According to TASK, NiIrGe₂ [Pmc2₁, orthorhombic] has a calculated bandgap of 0.00 eV.
At the HSE06 hybrid DFT level, a (0 0 1) slab of PtTa [Pmma, orthorhombic] (film 9.9 angstroms in thickness) shows a calculated bandgap of 0.00 eV. In experiments on bulk PtTa (phase not stated), the band gap is 0 eV (a metal, no gap).
According to HSE06 hybrid DFT, a (100) film of HfPtPd2 (about 10 Å thick ({110} on the underlying tetragonal axes), with Cu for the outermost Pd) has a calculated bandgap of 0.00 eV.
According to HSE06+D3(BJ), a sheet of ZrMo2Se4Te2 [Cm] (2 layers) has a calculated bandgap of 0.00 eV.
According to GGA-PBEsol, a 2D form of Pt₂Nb₂SeS₃Te₄ has a calculated bandgap of 0.00 eV.
According to HLE17, a sheet of Mo2S3Te [C2/m] (1 layer) has a calculated bandgap of 1.40 eV.
According to GGA-PBEsol, tungsten trisulfide [P6/mmm, hexagonal] has a calculated bandgap of 0.00 eV.
According to HSE06 hybrid DFT, a (0 0 1) slab of HfCu₂S₂Se [C2/m, monoclinic] (film 13.3 angstroms in thickness) has a calculated bandgap of 1.55 eV.
According to HSE06 hybrid DFT, a (101)-oriented film of Pd₂Pt₄Mg₂B (around 9 Å thick, {111} surface in the parent cubic setting, substitutional Cd on the outermost Mg sites) has a calculated bandgap of 0.00 eV.
At the PBEsol+DMFT level, the (010) surface of FeCo5 [Cmmm] (10.5 Å film) shows a calculated bandgap of 0.00 eV.
According to GW (G0W0 from HSE06), Hg2GeSiP4 [I-4] has a calculated bandgap of 1.62 eV.
At the PBEsol+DMFT level, SnIn₂Pd₃Cu₃Sb [Pm, monoclinic] shows a calculated bandgap of 0.00 eV.
At the HSE12+SOC level, a (1 1 0) slab of AuRbC₂ [P4/mmm, tetragonal] (film 6.3 angstroms in thickness) shows a calculated bandgap of 3.36 eV.
According to HSE06 hybrid DFT, TlKCl₄ [I4₁/a, tetragonal] has a calculated bandgap of 3.87 eV.
According to GGA-PBEsol, a (0 1 0) slab of ZrAuInTe₃ [P2₁/m, monoclinic] (film 4.1 angstroms in thickness) has a calculated bandgap of 1.06 eV.
According to HISS, the (10-10) surface of BaMgAu2Zn2 [P-3m1] (7.8 Å film) has a calculated bandgap of 0.00 eV.